Task: estimate the DFT (PBE) result for ordered In₀.₅Ga₀.₅Se (P4/mmm) ((001) biaxial strain, ε = +4.5%) (remark: doubtful).
Answer: ⟨v_F⟩ 7.721 10⁵ m/s and energy relative to the unstrained structure 19.10 meV atom⁻¹

Task: estimate the PET-OMat-S (machine-learned potential) result for Ta₄Co₆RhCu (Cm).
Answer: E_f -0.18 eV/atom